According to HSE, interstitial H (charge 0; as H on metal; nearest metals Zn at 1.7 Å, In at 2.4 Å, Ga at 2.5 Å, Ga at 2.6 Å and In at 3.0 Å) in amorphous InGaZnO4 (cooled at 3 K/ps) (remark: not checked against measurements; a learned potential made the glass) has an energy of this form relative to the mean of the charge states either side, positive when it is never stable, counting only the hydride at -1 of 2.07 eV.